Within rev-vdW-DF2, the dissociation of adsorbed HCOOH into CHOH* and O* on Ru(10-15) carrying 0.6 p-cymene per nm² (1.69 nm² cell, cymene: p-cymene) (remark: this method missed its lab check on clean surfaces' barriers; the barrier may be far too high, as the path may not begin at the reactant's lowest pose; the search may have missed a lower arrangement of the layer; any barrier to entering the layer is left out) is found to have a transition-state energy referenced to the vapor-phase reactant of -0.48 eV.
Within RPBE//rev-vdW-DF2, the reaction Rh(C2H4)2(Cp)* → Rh(cyclo[CCHCHCHCH])(C2H4)2* + H* on Rh(211) precovered with 7.3 CO per nm² (1.78 nm² cell) is found to have a transition-state energy referenced to the vapor-phase reactant of 3.20 eV.
the elementary step CH3CH(CH3)OH* → CH3CH(CH2)OH* + H* on O-covered Mo(110) with 10.7 preadsorbed O atoms per nm² (1.12 nm² cell) was studied in RPBE//rev-vdW-DF2 (remark: the layer has a lower arrangement that the search missed; the barrier may be too high, as the path starts above the reactants' lowest state; any barrier to entering the layer is left out), where its transition-state energy referenced to the vapor-phase reactant equals 1.61 eV.
Within RPBE//rev-vdW-DF2, CH3CH2OH(ads) → CH3CHOH(ads) + H(ads) on Ir(111) at a CH2CHCH2 precoverage of 2.9 nm⁻² (1.03 nm² cell) (remark: any barrier to entering the layer is left out) is found to have a transition-state energy referenced to the vapor-phase reactant of 1.80 eV.